Simulation summary

Within r²SCAN+rVV10, K2CaPbO4 (space group P2/c) is found to have a density of 5.21 g/cm³, an energy above competing phases of -17 meV/atom and a cohesive energy of 4.25 eV/atom.
orthorhombic ZrAg20Au15 intermetallic (space group #25) was studied in r2SCAN meta-GGA, where its formation energy equals -0.07 eV per atom.
SrMo5O8 (space group P21/c) was studied in r2SCAN meta-GGA, where its density equals 7.08 g/cm³, its energy above competing phases equals -74 meV/atom and its cohesive energy equals 5.93 eV/atom.
Within r2SCAN meta-GGA, tetragonal Ba5Au2O8 (barium gold oxide) (space group #139) is found to have a net magnetic moment of 0.00 μB per atom.
ScTiN2 (space group R-3m) was studied in DFT (PBEsol), where its density equals 4.98 g/cm³, its energy above competing phases equals -6 meV/atom and its states at Fermi level equals 0.32 per eV per atom.
Within HSE06 hybrid DFT, orthorhombic GeNaO4Sm (space group #62) is found to have a formation energy of -2.52 eV per atom.
In experiments on CdS (F-43m), the electronic permittivity is 5.27 (zincblende). Within r2SCAN meta-GGA, zinc-blende CdS (space group F-43m) is found to have an electronic permittivity by r2SCAN of 5.49.
Within r²SCAN+rVV10, the (0001) surface of rhombohedral ZnIn2SnO6 (zinc indium tin oxide) (space group #146) (remark: may be polar) is found to have a surface energy of 1.38 J/m².
Within r2SCAN meta-GGA, orthorhombic ZrAuAl intermetallic (space group #62) is found to have a density of 9.44 g/cm³, an energy above competing phases of 12 meV/atom, a cohesive energy of 4.92 eV/atom and a states at Fermi level of 0.44 per eV per atom.
monoclinic Al5Sb3Te3 (space group #8) was studied in r²SCAN+rVV10, where its density equals 4.41 g/cm³, its energy above competing phases equals 17 meV/atom and its cohesive energy equals 3.50 eV/atom.
Within a hydrogen-like model (on r²SCAN+rVV10's band mass), the strontium vacancy in inverse perovskite GeOSr3 (space group #62) (remark: a hydrogen-like estimate) is found to have a defect's acceptor level by DD-RSH-CAM, above the valence-band top of 0.00 eV and a defect's deepest level by DD-RSH-CAM, from the nearer band edge of 0.02 eV.
Within r2SCAN meta-GGA, trigonal BaMg17S18Se18Zn18 (10-10) (space group #156) is found to have a surface energy of 0.44 J/m².
Within r²SCANh, monoclinic PbMg7Zn16S24 (lead magnesium zinc sulfide) (space group #6) is found to have a calculated band gap with spin-orbit coupling of 2.92 eV, a density of 3.62 g/cm³ and an energy above competing phases of 36 meV/atom.
The (01-12) surface of rhombohedral Mg2Ni3P (magnesium nickel phosphide) (space group #166) (spin-paired calculation) was studied in r²SCAN+rVV10, where its work function equals 3.98 eV.
Ta5Se2 (space group I4/mmm) was studied in r²SCAN+rVV10, where its density equals 13.42 g/cm³, its energy above competing phases equals 0 meV/atom, its cohesive energy equals 7.19 eV/atom and its states at Fermi level equals 0.59 per eV per atom.
tetragonal LiCrTiO4 (lithium chromium titanium oxide) (space group #95) was studied in r2SCAN meta-GGA, where its largest atomic moment equals 2.35 μB, its magnetisation equals 0.00 T and its lead of parallel spins over the best other order equals -35 meV per magnetic atom.
The (111) surface of La2ZnFeO6 (space group C2/m) was studied in r2SCAN meta-GGA, where its ionization potential equals 5.49 eV.
Ni3Cu2Al (space group P4mm) was studied in r2SCAN meta-GGA (remark: the magnetic order is undecided), where its largest atomic moment equals 0.47 μB, its magnetisation equals 0.00 T, its size of the spin polarisation at Fermi level equals 0.00 % and its lead of parallel spins over the best other order equals -1 meV per magnetic atom.
The (112) surface of monoclinic Pd8AgAu2 intermetallic (space group #12) was studied in RPBE, where its adsorption energy of H by RPBE equals -0.52 eV, its adsorption energy of S by RPBE equals -1.439 eV and its adsorption energy of H less that of S by RPBE equals 0.92 eV.
Co4GaGe3 (space group R3) was studied in DFT (PBEsol), where its density equals 9.11 g/cm³, its energy above competing phases equals 7 meV/atom and its states at Fermi level equals 0.75 per eV per atom.
Within G0W0 with spin-orbit coupling, tetragonal As4CdMgSi2 (space group #82) is found to have a calculated band gap of 2.04 eV.
Within r2SCAN meta-GGA, triclinic Ag8Ge4Hg3RhS8Te8 (space group #1) is found to have a bulk modulus of 47 GPa.
triclinic B4K2O7 (space group #2) was studied in r2SCAN meta-GGA, where its net magnetic moment equals 0.00 μB per atom.
Within r2SCAN meta-GGA, the (121) surface of InAsS4 (space group I-4) is found to have a surface energy of 0.27 J/m².
orthorhombic CaTi2SnO6 (calcium titanium tin oxide) (space group #31) was studied in HSE06 hybrid DFT, where its calculated band gap equals 2.10 eV.
Within r²SCAN+rVV10, orthorhombic Ba3CdGa intermetallic (space group #63) is found to have a formation energy of -0.32 eV per atom.
La2MoN3 (space group C2/m) was studied in r2SCAN meta-GGA, where its formation energy equals -1.27 eV per atom.
TiCuAl (space group Amm2) was studied in r2SCAN meta-GGA, where its density equals 5.28 g/cm³, its energy above competing phases equals 35 meV/atom, its cohesive energy equals 4.42 eV/atom and its states at Fermi level equals 0.42 per eV per atom.
Within r2SCAN meta-GGA, Hf3Pb (space group I4/mmm) is found to have a formation energy of -0.08 eV per atom.
Within r2SCAN meta-GGA, hexagonal TmCuAl intermetallic (space group #189) is found to have a formation energy of -0.51 eV per atom.
Within r2SCAN meta-GGA, monoclinic Ca2Na3S6Sb (131) (space group #12) is found to have a surface energy of 0.37 J/m².
Within HSE06 hybrid DFT, SmAg3Se3 (space group R-3) (remark: 4f levels left out) is found to have a calculated least direct gap of 1.59 eV and a calculated band gap with spin-orbit coupling of 1.47 eV.